Calculated properties

Calculations on tetrakis(dimethylamido)hafnium adsorbed on NH-terminated TiN(111) (a full NH monolayer on the sites of the next N layer) (in-plane cell area 0.93 nm²) with transition-state theory on r2SCAN+rVV10 (remark: not checked against measurements) yield a Arrhenius activation energy of molecular desorption (250 °C) of 0.84 eV, a log10 of the prefactor of molecular desorption in s⁻¹ (250 °C) of 19.7, a log10 of the rate constant of molecular desorption in s⁻¹ (150 °C) of 9.7, a log10 of the rate constant of molecular desorption in s⁻¹ (250 °C) of 11.6 and a log10 of the rate constant of molecular desorption in s⁻¹ (350 °C) of 12.9.